- Zr$_{2}$TaC$_{2}$ (C2/c): Eliashberg theory (on r²SCAN's linear response, with PBEsol's spin-orbit correction) Sommerfeld coefficient γ in r2SCAN, with any correction for spin-orbit coupling 5.07 mJ/(mol K²), superconducting temperature by anisotropic Eliashberg theory in r2SCAN, with any correction for spin-orbit coupling 0.2 K, electron-phonon coupling λ 0.34, superconducting temperature by isotropic Eliashberg theory 0.1 K, London penetration depth without defects in r2SCAN, with any correction for spin-orbit coupling 64 nm, coherence length without defects in r2SCAN, with any correction for spin-orbit coupling 4336 nm
- La$_{5}$Th$_{3}$Sb$_{8}$ (R$\bar{3}$m): r²SCAN+rVV10 formation energy -1.4 eV per atom
- YBiO3 (R3c): r²SCAN+rVV10 shear modulus 22 GPa, Young's modulus 59 GPa
- Ag5BiO4 (P21/c): DFT-r2SCAN density 8.19 g/cm³, energy above competing phases -4 meV/atom, cohesive energy 3.25 eV/atom
- Zn$_{3}$TeSe$_{2}$ (Cc): DFT-HSE06 volume 25 Å³ per atom
- Li$_{4}$V$_{3}$OF$_{11}$ (P1), temperature: 300: DFT-HSE06 (remark: without scattering by spins, k-mesh untested) lattice thermal conductivity in its best direction at 300 K by the Boltzmann equation in HSE06 2.20 W/(m K), mean lattice thermal conductivity with one isotope of each element at 300 K by the Boltzmann equation in HSE06 1.97 W/(m K), lattice thermal conductivity along a at 300 K by the Boltzmann equation in HSE06 2.15 W/(m K), lattice thermal conductivity along b at 300 K by the Boltzmann equation in HSE06 2.18 W/(m K), lattice thermal conductivity along c at 300 K by the Boltzmann equation in HSE06 1.89 W/(m K)
- Ba$_{2}$VS$_{4}$ (P2$_{1}$/m): r²SCAN+rVV10 volume 27 Å³ per atom
- OsSn (100) surface (P2$_{1}$3): DFT-r2SCAN surface energy 1.3 J/m²
- Ga5As3Te3 (Pmm2): r²SCAN+rVV10 density 5.53 g/cm³, energy above competing phases 17 meV/atom, cohesive energy 3.29 eV/atom, states at Fermi level 0.01 per eV per atom
- Gd$_{3}$CuO$_{6}$ (P$\bar{1}$): DFT-PBEsol calculated least direct gap 0.88 eV
- TiGe2O6 (P42/mnm), gap: own, wavelength: 589, thickness: 500: r²SCAN with independent particles and r²SCANh's gap, at 589 nm refractive index at 589 nm, if that lies below the direct gap 2.193, birefringence at 589 nm, if that lies below the direct gap 0.153
- Ca$_{4}$Ir$_{6}$O$_{19}$ (I23): DFT-r2SCAN magnetic moment 0.0 μB per atom
- YB$_{12}$ (Fm$\bar{3}$m): r²SCAN, Reuss's bound at 300 K Reuss bulk modulus at 300 K by r2SCAN 214.6 GPa
- MgFeGe (P4/nmm): DFT-r2SCAN bulk modulus 87 GPa
- Zr$_{2}$RhCu (100) surface (P2$_{1}$/m): r²SCAN+rVV10 surface energy 1.8 J/m²
- Hf$_{3}$SnO$_{8}$ (P2): an optimally tuned hybrid with spin-orbit coupling calculated band gap 6.2 eV
- AgZnInTe3 (C222), temperature: 900, bands: hse06, carriers: electrons, doping: 19: perturbation theory (r²SCAN) electronic permittivity, as AMSET was given it 9.4
- Zr$_{6}$ZnSn (Pm$\bar{3}$): DFT-r2SCAN bulk modulus 102 GPa
- Co$_{3}$AuSb$_{12}$ (R$\bar{3}$): r²SCAN+rVV10 (remark: the magnetic order is undecided) largest atomic moment 0.39 μB, magnetisation 0.03 T, size of the spin polarisation at Fermi level 9 %, lead of parallel spins over the best other order 3 meV per magnetic atom
- CaNi$_{2}$GeAs (I4mm): DFT-r2SCAN lowest optical vibration at Γ 69 cm⁻¹, highest vibration at Γ, without the longitudinal shift 252 cm⁻¹
- Ba3Au4Sn4 (Immm), (103) surface: DFT-r2SCAN work function 3.0 eV
- SrFe$_{2}$OS$_{2}$ (Pmmn), temperature: 300: DFT-HSE06 share of the heat-carrying phonons' scattering that is by four-phonon collisions at 300 K by the Boltzmann equation in HSE06 12.3 %, free path beyond which half of the heat is carried at 300 K by the Boltzmann equation in HSE06 23.5 nm
- Fe5Ga2Si (C2/m), (10-2) surface: DFT-r2SCAN surface energy 1.7 J/m²
- Sc$_{2}$InO (P6$_{3}$/mmc), temperature: 300, mass of: In, mass: 45.0: Boltzmann equation in r²SCAN, with In's mass set to 45 mean width of the phonons, as a share of their frequency, at 300 K by the Boltzmann equation in r2SCAN, with one element's mass changed 0.69 %, share of the lattice thermal conductivity that is tunnelling between modes at 300 K by the Boltzmann equation in r2SCAN, with one element's mass changed 0.83 %, share of the heat-carrying phonons' scattering that is by four-phonon collisions at 300 K by the Boltzmann equation in r2SCAN, with one element's mass changed 9.4 %, free path beyond which half of the heat is carried at 300 K by the Boltzmann equation in r2SCAN, with one element's mass changed 24.8 nm